MoTaC2 (#160) by GGA-PBEsol -> bulk modulus B 244 GPa
beta-Li3Sb, +1.6% biaxial strain parallel to (001) by r²SCAN (remark: doubtful: the differences between the cells may be largely numerical noise or rounding) -> average electron effective mass 0.36 m₀
NbW2 (#139) by rev-vdW-DF2 -> mean atomic volume 16.6 Å^3/atom
bcc Nb, -1.5% biaxial strain parallel to (001) by MACE-MPA-0 (machine-learned potential) -> E_strain 6.433 meV per atom, average of the two in-plane principal stresses (tension taken as positive) -3.866 GPa